Compound	System	Theory	Remark	Result
non-crystalline Si2N2O	reaction Si-O + HBr → Si-Br + H-O of one molecule with one Si-O bond, scission of one 1.62 Å bond chosen for its low-lying transition state, with 2 O and 2 N around the attacked silicon and 2 Si subtending 120° at the leaving oxygen	r2SCAN on r2SCAN+rVV10 geometries	the same calculation in r2SCAN+rVV10 missed its lab check on reaction energies; a learned potential made the glass; the attacked bond doesn't fully break	ΔE_rxn (vs. free molecule + empty glass, negative = favourable) 1.03 eV
decomposition of adsorbed Mo(PF3)4 to adsorbed Mo(PF3)3 and adsorbed PF3 on the Mo(110) surface	-	optB88-vdW//rev-vdW-DF2	this method puts whole depositions too far uphill	reaction energy relative to isolated adsorbed species, without coadsorbate interactions -0.64 eV
decomposition of adsorbed SiH2OH to adsorbed SiH2 and adsorbed OH on the W(110) surface	-	rev-vdW-DF2	not checked against measurements	reaction energy relative to isolated adsorbed species, without coadsorbate interactions -0.19 eV
Ge(100)-(2×1), with one H on each dimer atom	reaction PH3 → PH2* + H*, 1.28 nm² cell	r2SCAN+rVV10	not checked against measurements	ΔE, separated reactants → adsorbed products -0.18 eV